At the DFT-PBEsol level, AgCaYF₆ (P3, #143) shows a formation energy from the elements of -3.36 eV per atom.
At the PET-OMAD-S (machine-learned potential) level, NbW2C2 (R-3m) shows a formation energy from the elements of -0.25 eV per atom.
At the DFT (LDA) level, BeGePAs (Cc, #9) shows a formation energy from the elements of -0.23 eV per atom.
At the BEEF-vdW level, YSc₃Cu₄Si₄ (C2/m, #12) shows a formation energy from the elements of -0.60 eV per atom.
At the DFT-HSE06 level, YCu₄Zn₂ (I4/mmm, #139) shows a formation energy from the elements of -0.24 eV per atom.
At the DFT-PBEsol level, WSi (P2₁3, #198) shows a formation energy from the elements of -0.27 eV per atom.
At the r2SCAN+SOC level, Hf₂PdH₂ (I4/mmm, #139) shows a formation energy from the elements of -0.56 eV per atom.
At the SCAN+rVV10 level, Mg₄IrPtSi₂ (P6̄m2, #187) shows a formation energy from the elements of -0.74 eV per atom.